First-principles data

Calculations on rhombohedral Nb3TaTiMo2 (R3m) ((1,1) superlattice) with DFT-r2SCAN yield a density of 9.729 g/cm³, a mean distance to the nearest neighbour of 2.695 Å, a lattice constant a of 4.612 Å, a lattice constant c of 19.44 Å, a mean distance from Ta to its 14 nearest neighbours of 3.001 Å and a mean distance from Ti to its 14 nearest neighbours of 2.993 Å.
With DFT-r2SCAN, we obtain for cubic ScAg4Sn (F-43m) a density of 8.402 g/cm³, a mean distance to the nearest neighbour of 2.901 Å, a lattice constant a of 7.778 Å and a mean distance from Ag to its 6 nearest neighbours of 2.750 Å.
With DFT-PBEsol, we obtain for tetragonal ordered MnFe2Sn0.5Si0.5 (P4/mmm) ((1,1) superlattice) a density of 8.598 g/cm³, a mean distance to the nearest neighbour of 2.430 Å, a lattice constant a of 3.973 Å, a lattice constant c of 5.872 Å, a mean distance from Si to its 8 nearest neighbours of 2.387 Å and a mean distance from Sn to its 8 nearest neighbours of 2.559 Å.
With DFT-HSE06, we obtain for monoclinic CsKCAs2 (C2/m) ((2,2) superlattice) a density of 2.961 g/cm³, a mean distance to the nearest neighbour of 2.334 Å, a lattice constant a of 7.491 Å, a lattice constant b of 7.325 Å, a lattice constant c of 14.06 Å and a β of the conventional cell of 103.9 °.
With DFT-PBEsol, we obtain for orthorhombic NbCrB3 (Amm2) ((1,1) superlattice) a density of 6.617 g/cm³, a mean distance to the nearest neighbour of 1.962 Å, a lattice constant a of 3.028 Å, a lattice constant b of 3.144 Å, a lattice constant c of 18.70 Å and a mean distance from Cr to its 7 nearest neighbours of 2.308 Å.
Calculations on rhombohedral Sc2SnS (R-3m) with DFT-PBEsol yield a density of 4.987 g/cm³, a mean distance to the nearest neighbour of 2.639 Å, a lattice constant a of 3.543 Å, a lattice constant c of 22.12 Å and a mean distance from Sn to its 6 nearest neighbours of 3.027 Å.
Calculations on tetragonal PbZr3 (I4/mmm) with DFT-r2SCAN yield a density of 8.621 g/cm³, a mean distance to the nearest neighbour of 3.099 Å, a lattice constant a of 4.382 Å, a lattice constant c of 9.647 Å and a mean distance from Pb to its 12 nearest neighbours of 3.205 Å.
Calculations on Zr2HfGeO8 (I-4) (1 + 1 superlattice) with DFT-r2SCAN yield a density of 7.120 g/cm³, a mean distance to the nearest neighbour of 1.937 Å, a lattice constant a of 5.001 Å, a lattice constant c of 10.47 Å and a mean distance from Ge to its 4 nearest neighbours of 1.779 Å.
With DFT-HSE06, we obtain for monoclinic SrY2Se2S2 (P2/m) ((3,3) superlattice) a density of 4.022 g/cm³, a mean distance to the nearest neighbour of 2.803 Å, a lattice constant a of 6.901 Å, a lattice constant b of 12.34 Å, a lattice constant c of 7.398 Å and a β of the conventional cell of 106.6 °.
With DFT-r2SCAN, we obtain for orthorhombic NiRuAl3 (Cmmm) ((1,1) superlattice) a density of 6.101 g/cm³, a mean distance to the nearest neighbour of 2.495 Å, a lattice constant a of 4.235 Å, a lattice constant b of 14.59 Å, a lattice constant c of 4.242 Å and a mean distance from Ru to its 14 nearest neighbours of 2.733 Å.
With DFT-r2SCAN, we obtain for La2ZrTiSiGe (P2221) (1 + 1 superlattice) a density of 5.915 g/cm³, a mean distance to the nearest neighbour of 2.906 Å, a lattice constant a of 6.017 Å, a lattice constant b of 8.026 Å, a lattice constant c of 6.017 Å and a mean distance from Si to its 4 nearest neighbours of 2.765 Å.
With DFT-r2SCAN, we obtain for Zn4Ga2MgAl (C2/m) (1 + 1 superlattice) a density of 5.869 g/cm³, a mean distance to the nearest neighbour of 2.748 Å, a lattice constant a of 9.368 Å, a lattice constant b of 2.900 Å, a lattice constant c of 9.507 Å and a β of the conventional cell of 97.79 °.
Calculations on cubic PtGeSe (P213) with DFT-HSE06 yield a density of 10.50 g/cm³, a mean distance to the nearest neighbour of 2.465 Å, a lattice constant a of 6.030 Å and a mean distance from Se to its 4 nearest neighbours of 2.526 Å. Measurements on PtGeSe (Pca21) find a density of 10.57 g/cm³ (X-ray density).
Calculations on rhombohedral Cs2LuScTe4 (R-3m) ((2,2) superlattice) with DFT-HSE06 yield a density of 5.546 g/cm³, a mean distance to the nearest neighbour of 3.211 Å, a lattice constant a of 4.415 Å, a lattice constant c of 106.0 Å, a mean distance from Lu to its 6 nearest neighbours of 3.054 Å and a mean distance from Sc to its 6 nearest neighbours of 2.988 Å.
With DFT-r2SCAN, we obtain for hexagonal CaFeRuNi3 (P6/mmm) ((1,1) superlattice) a density of 7.023 g/cm³, a mean distance to the nearest neighbour of 2.508 Å, a lattice constant a of 5.088 Å, a lattice constant c of 7.870 Å, a mean distance from Fe to its 6 nearest neighbours of 2.400 Å and a mean distance from Ru to its 6 nearest neighbours of 2.511 Å.
Calculations on monoclinic ordered RuPSe0.5S0.5 (Pc) ((2,2) superlattice) with DFT-HSE06 yield a density of 6.768 g/cm³, a mean distance to the nearest neighbour of 2.293 Å, a lattice constant a of 5.780 Å, a lattice constant b of 5.831 Å, a lattice constant c of 5.863 Å and a β of the conventional cell of 111.3 °.
With DFT-r2SCAN, we obtain for CuAl (Pm-3m) a density of 5.824 g/cm³, a mean distance to the nearest neighbour of 2.559 Å, a lattice constant a of 2.955 Å and a mean distance from Cu to its 8 nearest neighbours of 2.559 Å. Experimentally, CuAl (η, C2/m) has a density of 5.31 g/cm³.
Calculations on rutile NbO2 with DFT-r2SCAN yield a density of 5.873 g/cm³, a mean distance to the nearest neighbour of 2.006 Å, a lattice constant a of 4.939 Å, a lattice constant c of 2.895 Å and a mean distance from Nb to its 6 nearest neighbours of 2.052 Å. Experimentally, it has a density of 5.9 g/cm³ (rutile type) and a = 4.846, c = 3.031 Å (rutile, high-temperature form).
With DFT-r2SCAN, we obtain for monoclinic La2Ir3NiAs2P2 (P2) ((2,2) superlattice) a density of 10.52 g/cm³, a mean distance to the nearest neighbour of 2.551 Å, a lattice constant a of 6.040 Å, a lattice constant b of 6.185 Å, a lattice constant c of 9.506 Å and a β of the conventional cell of 90.05 °.
Calculations on orthorhombic ordered YSi0.5Ge0.5 (Amm2) ((1,1) superlattice) with DFT-r2SCAN yield a density of 5.214 g/cm³, a mean distance to the nearest neighbour of 2.773 Å, a lattice constant a of 3.888 Å, a lattice constant b of 4.287 Å, a lattice constant c of 10.64 Å and a mean distance from Si to its 2 nearest neighbours of 2.583 Å.
With DFT-r2SCAN, we obtain for orthorhombic SrIrO3 (Cmcm) a density of 8.852 g/cm³, a mean distance to the nearest neighbour of 2.112 Å, a lattice constant a of 3.233 Å, a lattice constant b of 10.16 Å, a lattice constant c of 7.489 Å and a mean distance from Sr to its 8 nearest neighbours of 2.560 Å.
With DFT-r2SCAN, we obtain for trigonal InAlNAs (P3m1) a density of 5.095 g/cm³, a mean distance to the nearest neighbour of 2.099 Å, a lattice constant a of 3.769 Å, a lattice constant c of 6.112 Å and a mean distance from Al to its nearest neighbour of 1.869 Å.
With DFT-r2SCAN, we obtain for Ta4VW (Pmmm) (2 + 2 superlattice) a density of 15.69 g/cm³, a mean distance to the nearest neighbour of 2.764 Å, a lattice constant a of 3.228 Å, a lattice constant b of 9.773 Å, a lattice constant c of 12.86 Å and a mean distance from V to its 8 nearest neighbours of 2.754 Å.
With DFT-PBEsol, we obtain for tetragonal MnCo3Al4 (P4/mmm) a density of 6.102 g/cm³, a mean distance to the nearest neighbour of 2.455 Å, a lattice constant a of 2.819 Å, a lattice constant c of 11.63 Å and a mean distance from Al to its 8 nearest neighbours of 2.468 Å.
With DFT-r2SCAN, we obtain for monoclinic CoVSe3 (P21/m) a density of 6.560 g/cm³, a mean distance to the nearest neighbour of 2.384 Å, a lattice constant a of 6.339 Å, a lattice constant b of 3.455 Å, a lattice constant c of 8.343 Å and a β of the conventional cell of 106.0 °.
Calculations on tetragonal ordered Ta0.5Nb0.5MnNi2 (P4/nmm) ((2,2) superlattice) with DFT-r2SCAN yield a density of 10.09 g/cm³, a mean distance to the nearest neighbour of 2.606 Å, a lattice constant a of 3.685 Å, a lattice constant c of 14.99 Å, a mean distance from Ta to its 12 nearest neighbours of 2.616 Å and a mean distance from Nb to its 12 nearest neighbours of 2.625 Å.
Calculations on tetragonal La2AgAuIn6 (P4mm) ((2,2) superlattice) with DFT-r2SCAN yield a density of 8.270 g/cm³, a mean distance to the nearest neighbour of 2.859 Å, a lattice constant a of 4.582 Å, a lattice constant c of 24.32 Å, a mean distance from Au to its 5 nearest neighbours of 2.749 Å and a mean distance from Ag to its 5 nearest neighbours of 2.750 Å.
With DFT-r2SCAN, we obtain for rhombohedral Ba4Pt2CuAu (R3m) ((1,1) superlattice) a density of 6.391 g/cm³, a mean distance to the nearest neighbour of 3.002 Å, a lattice constant a of 4.643 Å, a lattice constant c of 50.11 Å, a mean distance from Cu to its 3 nearest neighbours of 2.680 Å and a mean distance from Au to its 3 nearest neighbours of 2.681 Å.
Calculations on trigonal ordered Hf0.5Ti0.5Br1.5Cl1.5 (P31m) ((1,1) superlattice) with r2SCAN+D3(BJ) yield a density of 4.334 g/cm³, a mean distance to the nearest neighbour of 2.510 Å, a lattice constant a of 6.520 Å, a lattice constant c of 5.957 Å, a mean distance from Br to its 2 nearest neighbours of 2.608 Å and a mean distance from Cl to its 2 nearest neighbours of 2.466 Å.
With DFT-r2SCAN, we obtain for rhombohedral Ca2Cu3Ga (R-3m) a density of 5.313 g/cm³, a mean distance to the nearest neighbour of 2.800 Å, a lattice constant a of 5.343 Å, a lattice constant c of 12.91 Å and a mean distance from Cu to its 6 nearest neighbours of 2.664 Å.
With DFT-PBEsol, we obtain for tetragonal VFeNiPt (P4/mmm) ((1,1) superlattice) (remark: doubtful) a density of 12.17 g/cm³, a mean distance to the nearest neighbour of 2.527 Å, a lattice constant a of 3.685 Å, a lattice constant c of 7.246 Å, a mean distance from Pt to its 12 nearest neighbours of 2.648 Å and a mean distance from Ni to its 12 nearest neighbours of 2.537 Å.
With DFT-PBEsol, we obtain for rhombohedral MnAsTe2 (R-3m) ((1,1) superlattice) a density of 6.753 g/cm³, a mean distance to the nearest neighbour of 2.842 Å, a lattice constant a of 4.046 Å, a lattice constant c of 20.03 Å, a mean distance from As to its 6 nearest neighbours of 2.933 Å and a mean distance from Mn to its 6 nearest neighbours of 2.812 Å.